Computed values

Task: estimate the r2SCAN+SOC result for Ir substituting for Pt (10-fold site) in MoPt2Si3 in Pmc21 (1 in 8).
Answer: mean density of states in a window of roughly ±0.4 eV centred on EF 0.186 states/eV per atom

Q: What does AM05 give for HfWTi3C5 in R3m?
A: The mean density of states in a window of roughly ±0.4 eV centred on EF is 0.259 states/eV per atom.

Q: What does LDA+SOC give for gold substituting for platinum (site 2 of 5) in Pt5Rh2Ru7 in P3m1, #156 (x_Au = 20%)?
A: The mean density of states in a window of roughly ±0.4 eV centred on EF is 1.151 states/eV per atom.

Task: estimate the r2SCAN+SOC result for lead substituting for silicon in CaIr2Si in I41/amd, #141 (site fraction 1/8).
Answer: mean density of states in a window of roughly ±0.4 eV centred on EF 0.434 states/eV per atom

Task: estimate the GGA-PBEsol result for bismuth substituting for tin in Cu2Sn in P4/nmm, #129 (site fraction 1/8).
Answer: mean density of states in a window of roughly ±0.4 eV centred on EF 0.316 states/eV per atom

Q: What does r2SCAN+D3(BJ) give for platinum substituting for copper (next to 7 Cu, 4 Ga and 1 Ge) in Cu4GaGe in Imma, #74 (x_Pt = 3.12%) (remark: doubtful: the cells may differ in a second way, such as a distortion that only some of them made, so their differences needn't come from the stated change)?
A: The mean density of states in a window of roughly ±0.4 eV centred on EF is 0.229 states/eV per atom.

Task: estimate the MVS result for TiNbCSn in P-6m2.
Answer: mean density of states in a window of roughly ±0.4 eV centred on EF 0.502 states/eV per atom

Task: estimate the LDA result for a neutral Y-on-Ni antisite in YNiP in P63/mmc (36-atom cell) (remark: doubtful: the average over energy may be far from the value at the Fermi level itself, and can even change the other way).
Answer: mean density of states in a window of roughly ±0.4 eV centred on EF 0.508 states/eV per atom